Computed values

crystal	symmetry	case	method	result
ScAl5N6	P3m1	+3% biaxial strain in the (0001) plane	r²SCAN	min. optical phonon freq. at Γ (imag. as negative) 103.5 cm-1; mean phonon thermal conductivity κ$_{ph}$ at a temperature of 300 K 80.09 W/m·K; in-plane (⊥ c) lattice thermal conductivity at room temperature 100.9 W/m·K; average κ$_L$ at room temperature (isotopically pure) 80.14 W/m·K
orthorhombic CsNa$_2$P	Pmmn, orthorhombic	-	GGA-PBEsol	min. optical phonon freq. at Γ (imag. as negative) 41.48 cm-1
orthorhombic ordered TiRh$_2$Si$_{0.5}$Ge$_{0.5}$	Cmmm, orthorhombic	+0.75% (001) biaxial strain	HISS	min. optical phonon freq. at Γ (imag. as negative) 28.63 cm-1
orthorhombic NiSi$_2$	Pnnm, orthorhombic	-	HSE	min. optical phonon freq. at Γ (imag. as negative) 55.45 cm-1
Rh2Ni4AlGe5	I4/mmm	-	PET-OMat-S (machine-learned potential)	min. optical phonon freq. at Γ (imag. as negative) 46.61 cm-1
rhombohedral ordered In$_{0.25}$Ga$_{0.75}$N	R3m, rhombohedral	-	HSE	min. optical phonon freq. at Γ (imag. as negative) 78.91 cm-1
hexagonal CaAuSb	P6$_3$mc, hexagonal	-	r²SCAN	min. optical phonon freq. at Γ (imag. as negative) 46.12 cm-1
orthorhombic RhPt$_2$Zn	Cmmm, orthorhombic	-	DFT-LDA	min. optical phonon freq. at Γ (imag. as negative) 64.85 cm-1
cubic BaSrAgBi	F$\bar{4}$3m, cubic	-	PBEsol+D3	min. optical phonon freq. at Γ (imag. as negative) 63.83 cm-1
trigonal Ga$_2$AlAs$_3$	P3m1, trigonal	+2.4% (0001) biaxial strain	PET-OMat-S (machine-learned potential)	min. optical phonon freq. at Γ (imag. as negative) 38.48 cm-1
orthorhombic NH$_4$At	Imm2, orthorhombic	(001) in-plane biaxial strain of +2%, no out-of-plane cell relaxation	GGA-PBEsol	min. optical phonon freq. at Γ (imag. as negative) -91.65 cm-1; average high-frequency dielectric constant 3.208; n$_{avg}$ (long-wavelength limit, mean over directions) 1.791
Na2PtSe2	Cmc21	-1.2% uniaxial strain along [010]	GGA-PBEsol	min. optical phonon freq. at Γ (imag. as negative) 21.42 cm-1
cubic CsCdCl3	Pm-3m	+4.5% biaxial strain in the (001) plane, other dimensions held	GGA-PBEsol	min. optical phonon freq. at Γ (imag. as negative) 35.66 cm-1
tetragonal AuBiW$_2$O$_8$	I$\bar{4}$, tetragonal	-	r²SCAN	min. optical phonon freq. at Γ (imag. as negative) 44.12 cm-1; average high-frequency dielectric constant 5.487; n$_{avg}$ (long-wavelength limit, mean over directions) 2.342; birefringence Δn (n$_e$ − n$_o$) -0.091
NbTi2InB	P4/mmm	-	HISS	min. optical phonon freq. at Γ (imag. as negative) 136.4 cm-1
rhombohedral MoRu$_4$Co	R3, rhombohedral	+1.6% (0001) biaxial strain	GGA-PBEsol	min. optical phonon freq. at Γ (imag. as negative) 148.1 cm-1
tetragonal Ga$_4$SnSb$_2$Te	I$\bar{4}$2m, tetragonal	at a pressure of 4 GPa	r²SCAN	min. optical phonon freq. at Γ (imag. as negative) 46.92 cm-1
hexagonal NiSn	P6$_3$/mmc, hexagonal	-	GGA-PBEsol	min. optical phonon freq. at Γ (imag. as negative) 138.6 cm-1
tetragonal Sr$_2$Fe$_2$OS$_2$H$_2$	I4/mmm, tetragonal	cell parameters taken from Sr$_2$Fe$_2$OS$_2$F$_2$	GGA-PBEsol	min. optical phonon freq. at Γ (imag. as negative) 41.25 cm-1
hexagonal MnB$_2$	P6$_3$/mmc, hexagonal	cell parameters taken from WB$_2$	SevenNet-l3i5 (machine-learned potential)	min. optical phonon freq. at Γ (imag. as negative) -234.2 cm-1
Mo2BSi	P63/mmc	-	PET-OMat-S (machine-learned potential)	min. optical phonon freq. at Γ (imag. as negative) 130.8 cm-1
orthorhombic H$_2$HgNCl	Pmma, orthorhombic	-	rVV10	min. optical phonon freq. at Γ (imag. as negative) 42.41 cm-1
trigonal Mg$_3$STe$_2$	P$\bar{3}$m1, trigonal	+2% (10$\bar{1}$0) biaxial strain	PET-OMAD-S+D3(BJ) (machine-learned potential)	min. optical phonon freq. at Γ (imag. as negative) 74.67 cm-1
hcp Cd	P6$_3$/mmc, hexagonal	-	HSE	min. optical phonon freq. at Γ (imag. as negative) 37.27 cm-1